{"formula": "reaction of H3PO4 with Ge(OH)3–OGe(OH)3 (model compound for GeO2) that cleaves the Ge–O linkage in aqueous solution", "case": "1 extra explicit H2O, etchant concentration 1 mol/L, stepwise via adduct", "xc": "ωB97M-V/SMD//B3LYP-D4", "remark": "this method missed its lab check", "gas-phase electronic part of the Gibbs energy barrier at 25 °C [kJ/mol]": 38.1, "continuum solvation part of the Gibbs energy barrier at 25 °C [kJ/mol]": 10.9, "zero-point part of the Gibbs energy barrier at 25 °C [kJ/mol]": -9.5, "thermal enthalpy part of the Gibbs energy barrier at 25 °C [kJ/mol]": -0.2, "entropic (-TΔS) part of the Gibbs energy barrier at 25 °C [kJ/mol]": 1.0}